{"formula": "α-cristobalite SiO2(101) with 4.9 single Si-OH groups per nm²", "case": "reaction O-H* + Mn(iPr-amd)2 → O-Mn(iPr-amd)* + HiPr-amd (first ligand exchange; iPr-amd = N,N'-diisopropylacetamidinato), 1.63 nm² supercell", "xc": "r2SCAN+rVV10", "remark": "this method missed its lab check on barriers; a lower path may exist; a second program differs on some of this step's energies", "ΔE‡ (from the adsorbed state) [eV]": 0.15, "ETS relative to separated reactants [eV]": -1.11, "reverse activation barrier measured from the adsorbed final state [eV]": 0.57, "overall kinetic barrier for reaction and desorption (largest cumulative climb between any state and a later one) [eV]": 0.87}